DFT results

According to DFT-r2SCAN, ScInGaCrO6 in R3 has a transverse speed of sound in a polycrystal of 3.942 km/s and an elastic Debye temperature of 591.8 K. At the r2SCAN+D3(BJ) level, Hf3S5Te in P31m shows a hole mass (harmonic mean over directions) of 0.459 m_e. According to DFT-HSE06, ordered Mg0.2Zn0.8 in C2/m, No. 12 has a density of states within about 0.4 eV of the Fermi level of 0.269 states/eV per atom. At the EV93 level, a (100)-oriented surface of Fe3Co in P4/nmm, No. 129 (8.4 Å slab) shows a density of states within about 0.2 eV of the Fermi level of 0.843 states/eV per atom, a spin polarisation near the Fermi level of -65.39 % and a largest spin moment on one atom of 3.020 μB.